When trigonal RhNiAcO₆ (space group P312) is calculated with HSE, the calculated band gap is 1.61 eV.
In the lab, ZnAg2GeS4 (tetragonal, I-42m) shows a band gap of 2.5 eV. When kesterite-type ZnAg₂GeS₄ is calculated with GW (G0W0@r2SCAN), the calculated band gap is 2.22 eV.
When Sc4GaGeC2 (space group P-6m2) is calculated with r²SCAN, the calculated band gap is 0.00 eV.
We ran HSE on YMnO4 (space group I41/amd) and found that its calculated band gap is 3.10 eV.
We ran HSE on Ce2ONTe (space group I-4m2) and found that its calculated band gap is 0.41 eV.
When tetragonal Au₉Ag₂Mn (space group P4/mmm) is calculated with HSE, the calculated band gap is 0.00 eV.
When tetragonal RhGaCoO₄ (space group P4₁22) is calculated with HSE, the calculated band gap is 3.51 eV.
When monoclinic Co₅Mg₄Te₃O₁₈ (space group C2/c) is calculated with HSE, the calculated band gap is 3.17 eV.
We ran r²SCAN on monoclinic Cu₂Ba₃Si₄ (space group C2/m) and found that its calculated band gap is 0.00 eV.
Experiment gives I (phase not stated) a band gap of 1.3 eV (approximate). We ran r2SCAN+rVV10 on I (space group Immm) and found that its calculated band gap is 0.00 eV.
When Sr6Pt2Au (space group P-31m) is calculated with r²SCAN, the calculated band gap is 0.00 eV.
When monoclinic CoSrF₅ (space group C2/c) is calculated with HSE, the calculated band gap is 4.37 eV.